First-principles data

| compound | symmetry | case | theory | remark | result |
|---|---|---|---|---|---|
| HfZrO4 (hafnium zirconate) | Cmmm, no. 65 | point defect Cr_{i} | r2SCAN | this charge state isn't settled | Bader charge of the Cr atom (defect charge +1) 1.22 e |
| InAl7N8 | Cm | Cr on In's site, an ordered alloy | r2SCAN | - | Bader charge of the Cr atom (defect charge +3) 1.90 e; Bader charge of the Cr atom (defect charge +2) 1.83 e; Bader charge of the Cr atom (defect charge +1) 1.74 e; Bader charge of the Cr atom (defect charge 0) 1.58 e; Bader charge of the Cr atom (defect charge -1) 1.27 e |
| cubic strontium titanium trioxide | Pm-3m, no. 221 | point defect Cr_{Sr} | r2SCAN | - | Bader charge of the Cr atom (defect charge +4) 2.21 e; Bader charge of the Cr atom (defect charge +3) 2.08 e; Bader charge of the Cr atom (defect charge +1) 1.80 e; Bader charge of the Cr atom (defect charge 0) 1.47 e |
| diamond-cubic Ge | Fd-3m | Cr on Ge's site | r2SCAN | - | Bader charge of the Cr atom (defect charge 0) 0.76 e; Bader charge of the Cr atom (defect charge -1) 0.73 e |
| 2H-MoS2 | P63/mmc | interstitial Cr | r2SCAN+rVV10 | - | Bader charge of the Cr atom (defect charge +2) 1.31 e; Bader charge of the Cr atom (defect charge +1) 1.15 e |
| zinc-blende cadmium monosulfide | F-43m, no. 216 | point defect Cr_{Cd} | r2SCAN | - | Bader charge of the Cr atom (defect charge +2) 1.45 e; Bader charge of the Cr atom (defect charge +1) 1.41 e; Bader charge of the Cr atom (defect charge 0) 1.23 e |